Crystal & Symmetry & Functional & Formation enthalpy [eV/atom] \\
\hline
cubic BaCe(O2)3 & Pm-3 & r2SCAN & -2.16 \\
ilmenite-type calcium metaplumbate & R-3 & r2SCAN & -1.96 \\
trigonal W2TeSe2S & P3m1 & r²SCAN+rVV10 & -0.52 \\
triclinic Ga7As3O18 & P-1 & r²SCAN+rVV10 & -1.82 \\